ZrSiP2N6 [C2/c] was studied in DD-r2SCANH with spin-orbit coupling, where its calculated band gap equals 4.23 eV. Within r2SCANh, ZnSiN2 [I-42d] is found to have a calculated band gap of 4.55 eV. LiCoO2 [I41/amd, No. 141] (spin-restricted) was studied in r2SCAN+U, where its calculated band gap equals 1.24 eV. Within HSE, TlHoF4 [Cmcm, No. 63] (remark: 4f levels left out) is found to have a calculated band gap of 5.43 eV. MgTlBi [Pnma, No. 62] was studied in HSE, where its calculated band gap equals 0.24 eV. Within r2SCAN+U, Bi2CoFeO6 [Pmc21, No. 26] is found to have a calculated band gap of 2.02 eV. When LaVO3 (Pnma) is measured, the optical gap is 1.0 eV (indirect absorption edge, approximate). LaVO3 [Imma] was studied in r²SCAN, where its calculated band gap equals 0.43 eV. Experimentally, SrSi2O2N2 (P1) has a band gap of 5.88 eV. SrSi2O2N2 [Cmc21, No. 36] was studied in HSE, where its calculated band gap equals 5.32 eV. Within DD-RSH-CAM with spin-orbit coupling, Cs2CaBr4 [I4/mmm, No. 139] is found to have a calculated band gap of 7.50 eV. Within r²SCAN, Ca2NiIrO6 [C2/m] is found to have a calculated band gap of 0.72 eV. Ba2GaTaO6 [Fm-3m, No. 225] was studied in evGW0, where its calculated band gap equals 6.08 eV. hübnerite (MnWO4) was studied in r2SCAN+rVV10, where its calculated band gap equals 1.58 eV.